Calculated properties

TiGeO4 in I4_1/a, tetragonal, neutral V_Ge center, 24-atom supercell, referenced to the pure elements; SevenNet-0+D3(BJ) (machine-learned potential); defect formation energy 10.52 eV